DFT results

scalar-relativistic LDA predicts that a pair of neutral Zn and Kr atoms in vacuum (lowest-energy electronic solution found, classical scattering integral over the repulsive part of the pair potential, energy as ECM) (remark: not checked against measurements) has a σMT(E = 100 eV) of 3.93 Å², a σMT(E = 300 eV) of 2.42 Å², a σMT(E = 1000 eV) of 1.36 Å² and a σMT(E = 3000 eV) of 0.706 Å².
ωB97M-V/SMD//B3LYP-D4 with no outer waters predicts that the aqueous conversion of [Bi(NH3)5(H2O)2]³⁺ (distorted pentagonal bipyramidal, singlet) to [Bi(NH3)5]³⁺ (square pyramidal, singlet) (stoichiometry completed with H₂O(l)) (remark: not checked against measurements) has a standard Gibbs energy change at 25 °C of -8.7 kJ mol⁻¹.